Simulation summary

The (001) surface of Ti3Ge [Cmcm] (9.1 Å film) was studied in HSE12s, where its DOS within ~0.2 eV of E$_F$ equals 0.878 states/eV per atom.

Within PBEsol, the (100) surface plane of CaNi$_2$SiAs [I4mm] (7.9 Å thin film) is found to have a DOS within ~0.2 eV of E$_F$ of 0.581 states/eV per atom.

Within PBEsol, the (10-10) surface plane of HfTaN$_2$ [P-3m1] (7.7 Å thin film) is found to have a DOS within ~0.2 eV of E$_F$ of 0.529 states/eV per atom.

Within r2SCAN+rVV10, the (001) surface plane of Ni$_6$Cu$_5$Al [Immm] (5.3 Å thin film) is found to have a DOS within ~0.2 eV of E$_F$ of 1.018 states/eV per atom.

Within PBEsol, YCu$_2$As$_2$ [P-3m1] is found to have a DOS within ~0.2 eV of E$_F$ of 0.437 states/eV per atom.

Within HSEsol, the (010) surface plane of Mg$_2$PtPd$_3$ [Cmmm] (6.1 Å thin film) is found to have a DOS within ~0.2 eV of E$_F$ of 0.438 states/eV per atom.

Within PBEsol, a (001)-oriented film of Fe$_2$Ir$_5$Ni$_2$ (roughly 11 angstroms thick, using the ordered phase's crystallographic axes, outermost iron atoms replaced by ruthenium) is found to have a DOS within ~0.2 eV of E$_F$ of 1.282 states/eV per atom, a near-E$_F$ spin polarization of 1.54 % and a largest single-site spin moment (m$_{max}$) of 2.380 μ_B.

A (110)-oriented film of Y$_5$RuCu$_4$ (approximately 7 Å thick, with Ag on the outermost Cu sites) was studied in PBEsol, where its DOS within ~0.2 eV of E$_F$ equals 0.891 states/eV per atom.

Within HSEsol, the (100) surface plane of Mn$_5$Al [Cmmm] (3.9 Å thin film) is found to have a DOS within ~0.2 eV of E$_F$ of 0.404 states/eV per atom, a near-E$_F$ spin polarization of -32.03 % and a largest single-site spin moment (m$_{max}$) of 3.813 μ_B.

V4W5 [C2/m] was studied in r2SCAN, where its DOS within ~0.2 eV of E$_F$ equals 0.688 states/eV per atom.

Within r2SCAN, a (001) film of Ir2In5 (about 11 Å thick, with La for the outermost In) is found to have a DOS within ~0.2 eV of E$_F$ of 0.351 states/eV per atom.

The (110) surface plane of Ti$_2$RuNiGe$_2$ [Pmn2$_1$] (9.7 Å thin film) was studied in optPBE-vdW, where its DOS within ~0.2 eV of E$_F$ equals 0.742 states/eV per atom.

Within HSE06, the (10-11) surface of VW8Mo4 [R-3m] (11.4 Å film) is found to have a DOS within ~0.2 eV of E$_F$ of 0.491 states/eV per atom.

Ti$_5$Si [Cmmm] was studied in r2SCAN, where its DOS within ~0.2 eV of E$_F$ equals 0.985 states/eV per atom.

Within r2SCAN+SOC, the (001) surface plane of PtBiSe [P2$_1$3] (12.9 Å thin film) is found to have a DOS within ~0.2 eV of E$_F$ of 0.310 states/eV per atom.

Within HSE06, NiFe [I4$_1$/amd] is found to have a DOS within ~0.2 eV of E$_F$ of 0.300 states/eV per atom, a near-E$_F$ spin polarization of -28.71 % and a largest single-site spin moment (m$_{max}$) of 3.340 μ_B. When Fe0.5Ni0.5 (alloy, Fm-3m) is measured, the ordered moment is 2.54 μB (single crystal, for Fe, 300 K, disordered, neutron scattering).